compound, symmetry, case, functional, remark, result, experimental value
rock-salt SrS, Fm-3m, +1.5% biaxial strain in the (001) plane, PBEsol on HSE06 bands + SOC, -, direction-averaged μe at 300 K 49.47 cm²/Vs; mean electron mobility in the plane of strain at 300 K 51.76 cm²/Vs; electron mobility perpendicular to the strained plane at 300 K 44.91 cm²/Vs, -
zinc-blende SiGe, -, (001) plane strained biaxially by -1%, PBEsol on HSE06 bands + SOC, -, "direction-averaged μe at 300 K 1130 cm²/Vs; mean electron mobility in the plane of strain at 300 K 909.1 cm²/Vs; electron mobility perpendicular to the strained plane at 300 K 1572 cm²/Vs; one-third of the trace of the hole mobility tensor at 300 K 3312 cm²/Vs; mean mobility of holes parallel to the strained plane at 300 K 3612 cm²/Vs; p-type carrier mobility at 300 K, perpendicular to the plane of applied strain 2711 cm²/Vs", -
antifluorite Li₂S, -, -, PBEsol on HSE06 bands + SOC, -, direction-averaged μe at 300 K 129.8 cm²/Vs, -
antifluorite Be₂C, -, "ε_[111] = +0.8%, uniaxial", PBEsol on HSE06 bands + SOC, -, "direction-averaged μe at 300 K 2180 cm²/Vs; μe along the stress axis at 300 K 2175 cm²/Vs; mean electron mobility transverse to the applied stress at 300 K 2183 cm²/Vs; one-third of the trace of the hole mobility tensor at 300 K 897.5 cm²/Vs; hole mobility parallel to the applied stress at 300 K 632.9 cm²/Vs; μp (⊥ stress, avg., 300 K) 1030 cm²/Vs", -
wurtzite BeS, -, -, PBEsol on HSE06 bands + SOC, doubtful, direction-averaged μe at 300 K 633.7 cm²/Vs; basal-plane electron mobility at 300 K 508.8 cm²/Vs; 300 K electron mobility along the crystallographic c-axis 883.4 cm²/Vs; one-third of the trace of the hole mobility tensor at 300 K 173.8 cm²/Vs; basal-plane hole mobility at 300 K 196.5 cm²/Vs, -
niningerite (MgS), -, "ε_[001] = +2%, uniaxial", PBEsol on HSE06 bands + SOC, -, direction-averaged μe at 300 K 128.0 cm²/Vs; μe along the stress axis at 300 K 134.3 cm²/Vs; mean electron mobility transverse to the applied stress at 300 K 124.8 cm²/Vs, -
antifluorite Li2Se, Fm-3m, +1.6% uniaxial strain along [001], PBEsol on HSE06 bands + SOC, -, "direction-averaged μe at 300 K 116.8 cm²/Vs; μe along the stress axis at 300 K 132.6 cm²/Vs; mean electron mobility transverse to the applied stress at 300 K 108.9 cm²/Vs; one-third of the trace of the hole mobility tensor at 300 K 27.28 cm²/Vs; hole mobility parallel to the applied stress at 300 K 25.31 cm²/Vs; μp (⊥ stress, avg., 300 K) 28.26 cm²/Vs", -
rhombohedral C1 Ge1, "R-3m, No. 166", (0001) plane strained biaxially by -2.4%, PBEsol on HSE06 bands + SOC, -, direction-averaged μe at 300 K 589.3 cm²/Vs; mean electron mobility in the plane of strain at 300 K 503.0 cm²/Vs, -
wurtzite GaN, P63mc, at 6 GPa, PBEsol on HSE06 bands + SOC, -, direction-averaged μe at 300 K 1448 cm²/Vs; basal-plane electron mobility at 300 K 1533 cm²/Vs; 300 K electron mobility along the crystallographic c-axis 1278 cm²/Vs; one-third of the trace of the hole mobility tensor at 300 K 61.80 cm²/Vs; basal-plane hole mobility at 300 K 68.65 cm²/Vs; mobility of holes in the c direction at 300 K 48.09 cm²/Vs, "GaN (P63mc) at ambient pressure: electron mobility 900 cm²/(V s) (bulk); GaN (wurtzite, P63mc) at ambient pressure: electron mobility 1000 cm²/(V s), hole mobility 30 cm²/(V s) (highest value), hole mobility 30 cm²/(V s), hole mobility 30 cm²/(V s) (300 K)"
tetragonal Cd1 S2 Zn1, "P-4m2, No. 115", (001) plane strained biaxially by +2.4%, PBEsol on HSE06 bands + SOC, doubtful, "direction-averaged μe at 300 K 393.7 cm²/Vs; mean electron mobility in the plane of strain at 300 K 399.4 cm²/Vs; electron mobility perpendicular to the strained plane at 300 K 382.2 cm²/Vs; one-third of the trace of the hole mobility tensor at 300 K 26.88 cm²/Vs; mean mobility of holes parallel to the strained plane at 300 K 27.01 cm²/Vs; p-type carrier mobility at 300 K, perpendicular to the plane of applied strain 26.64 cm²/Vs", -
tetragonal As1 B2 Sb1, "P-4m2, No. 115", (001) plane strained biaxially by +1.2%, PBEsol on HSE06 bands + SOC, doubtful, direction-averaged μe at 300 K 1067 cm²/Vs; mean electron mobility in the plane of strain at 300 K 1497 cm²/Vs; electron mobility perpendicular to the strained plane at 300 K 207.6 cm²/Vs, -
zinc-blende GaSb, F-43m, -0.75% biaxial strain in the (110) plane, PBEsol on HSE06 bands + SOC, -, "direction-averaged μe at 300 K 8279 cm²/Vs; mean electron mobility in the plane of strain at 300 K 8069 cm²/Vs; electron mobility perpendicular to the strained plane at 300 K 8699 cm²/Vs; one-third of the trace of the hole mobility tensor at 300 K 1401 cm²/Vs; mean mobility of holes parallel to the strained plane at 300 K 1713 cm²/Vs; p-type carrier mobility at 300 K, perpendicular to the plane of applied strain 776.1 cm²/Vs", "unstrained GaSb (cubic, F-43m): electron mobility 4000 cm²/(V s) (300 K); unstrained GaSb (zincblende, F-43m): hole mobility 1000 cm²/(V s) (300 K, intrinsic)"
antifluorite Na₂S, -, 1.5 GPa, PBEsol on HSE06 bands + SOC, -, direction-averaged μe at 300 K 95.91 cm²/Vs, -
MgZnO2, P-4m2, -1.6% biaxial strain in the (100) plane, PBEsol on HSE06 bands + SOC, -, direction-averaged μe at 300 K 178.8 cm²/Vs; mean electron mobility in the plane of strain at 300 K 172.4 cm²/Vs; electron mobility perpendicular to the strained plane at 300 K 191.6 cm²/Vs, -
rhombohedral Al2 N4 Sc1 Y1, "R-3m, No. 166", -, PBEsol on HSE06 bands + SOC, -, direction-averaged μe at 300 K 372.4 cm²/Vs; basal-plane electron mobility at 300 K 367.2 cm²/Vs; 300 K electron mobility along the crystallographic c-axis 382.7 cm²/Vs; one-third of the trace of the hole mobility tensor at 300 K 278.7 cm²/Vs; basal-plane hole mobility at 300 K 161.3 cm²/Vs; mobility of holes in the c direction at 300 K 513.3 cm²/Vs, -
trigonal Al1 In1 N3 Sc1, "P3m1, No. 156", "ε_[0001] = +1%, uniaxial", PBEsol on HSE06 bands + SOC, -, "direction-averaged μe at 300 K 180.9 cm²/Vs; μe along the stress axis at 300 K 172.9 cm²/Vs; mean electron mobility transverse to the applied stress at 300 K 184.9 cm²/Vs; one-third of the trace of the hole mobility tensor at 300 K 61.37 cm²/Vs; hole mobility parallel to the applied stress at 300 K 88.25 cm²/Vs; μp (⊥ stress, avg., 300 K) 47.92 cm²/Vs", -